Computed values

rev-vdW-DF2//r²SCAN+rVV10 gives the removal of one surface atom as SiBr4(g) on bare 2×2-reconstructed Si(111) containing adatoms and rest atoms, following bromine adsorption to 3.9 × 10¹⁴ cm⁻² (1.53 nm² supercell) (remark: not checked against measurements; an upper bound) a removal energy (at the easiest site found, with any ligands taken from the surface) of 5.68 eV.

optB86b-vdW on r²SCAN geometries predicts that interstitial Cr (Crᵢ) diffusion in hafnium (P6₃/mmc, No. 194) (remark: not checked against measurements; activation energies built on it missed their lab check) has a migration barrier (along [001]) of 0.11 eV and a migration barrier (in all three dimensions) of 0.39 eV.